First-principles data

[HSE06 hybrid DFT] K5BrO6 in C2/m, monoclinic: theoretical energy gap = 2.50 eV
[HSE06 hybrid DFT] Mg2Ni3Si in R-3m: theoretical energy gap = 0.00 eV
[HSE06 hybrid DFT] K2PtTe2 in Immm, orthorhombic: theoretical energy gap = 1.47 eV
[r2SCAN meta-GGA] Sr3Au3Sn in C2/m, monoclinic: theoretical energy gap = 0.00 eV
[HSE06 hybrid DFT] Ba2GeAs2 in P21/c: theoretical energy gap = 0.92 eV
[r²SCAN+rVV10] Ca3YbSb3 in Cc: theoretical energy gap = 0.00 eV
[r2SCAN meta-GGA] Mg3Rh2Ga9 in Immm, orthorhombic: theoretical energy gap = 0.00 eV
[HSE06 hybrid DFT] Li3CeY2S6 in C2/m, monoclinic: theoretical energy gap = 2.69 eV
[HSE06 hybrid DFT] CuScTe2 in R3m, rhombohedral: theoretical energy gap = 0.68 eV
[HSE06 hybrid DFT] C12H13ClO in Cc: theoretical energy gap = 3.80 eV
[r2SCAN meta-GGA] La2PdSi3 in Imm2, orthorhombic: theoretical energy gap = 0.00 eV
[HSE06 hybrid DFT] Ge3As2Te6 in R-3m: theoretical energy gap = 0.40 eV
[r2SCAN meta-GGA] Nb13Au3 in Pmmm, orthorhombic: theoretical energy gap = 0.00 eV
[r²SCAN+rVV10] NaAg2PtBr8 in P2/m, monoclinic: theoretical energy gap = 0.00 eV
[HSE06 hybrid DFT] C6H18Cl4P2Re in P2_1/c, monoclinic: theoretical energy gap = 2.58 eV
[HSE06 hybrid DFT] Rb2NaLiS2 in Ibam, orthorhombic: theoretical energy gap = 3.68 eV
[HSE06 hybrid DFT] CrMn3P4 in Pm: theoretical energy gap = 0.00 eV
[HSE06 hybrid DFT] CoAuSe2 in R-3m, rhombohedral: theoretical energy gap = 0.57 eV
[r2SCAN meta-GGA] HoCo2B2 in I4/mmm, tetragonal (remark: 4f levels left out): theoretical energy gap = 0.00 eV
[HSE06 hybrid DFT] zinc-blende beryllium selenide: theoretical energy gap = 3.49 eV [observed: band gap 4.2 eV]
[GW (G₀W₀@r²SCAN)] MgMn(CO3)2 in R-3, rhombohedral: theoretical energy gap = 6.99 eV
[HSE06 hybrid DFT] MgHgSe2 in P1, triclinic: theoretical energy gap = 1.75 eV
[HSE06 hybrid DFT] Eu4NiRe2O12 in R3m, rhombohedral: theoretical energy gap = 0.28 eV
[HSE06 hybrid DFT] Ag2GaSnS4 in I-4, tetragonal: theoretical energy gap = 0.00 eV